{"compound": "Hf2Mn3Fe", "space_group": "R-3m, No. 166", "system": "+2% uniaxial strain along [0001]", "method": "hybrid DFT (HSE06)", "theoretical energy band gap [eV]": 0.0}